Calculated properties

O3 Y2 in Ia-3, at the lattice parameters of La2O3
functional: PBEsol
computed band gap: 3.5 eV
observed: unstrained O3 Y2 (cubic, Ia-3): band gap = 5.6 eV

C12H8AgN5O3 in C2, at a pressure of 6 GPa
functional: HSE06+D3
computed band gap: 2.9 eV

RuCo3CuAl3 in P4mm
functional: r2SCAN+rVV10
computed band gap: 0.0 eV

Cd2 Hg3 S6 Zn1 in Cm
functional: HSE06
computed band gap: 1.3 eV

Na2 O6 Te1 Zr1 in R-3
functional: HSE06
computed band gap: 4.7 eV

Pb2 S3 Sn1 in Immm
functional: HSE06
computed band gap: 0.4 eV

Au1 Ni2 S4 V1 in P-42m
functional: HSE06
remark: doubtful
computed band gap: 0.8 eV

Ag2 O1 in R-3m, (0001) biaxial strain, ε_∥ = +3.6%, ε_⊥ = 0
functional: SOGGA11
computed band gap: 0.0 eV
observed: Ag2 O1 (Pn-3m): band gap = 1.46 eV (p-type)

Al1 Cu1 Mg2 Te4 in I-42m
functional: HSE06
computed band gap: 2.5 eV

In4Al2P5As in P3m1, +1.6% biaxial strain in the (0001) plane
functional: HSE06
computed band gap: 1.5 eV

Al1 Co1 Pb1 in Pnma
functional: PBEsol
computed band gap: 0.0 eV

C8H8Fe2N8O4S2 in P-1
functional: HSE12s
remark: doubtful: a label or description may not fit the structure that was computed
computed band gap: 2.8 eV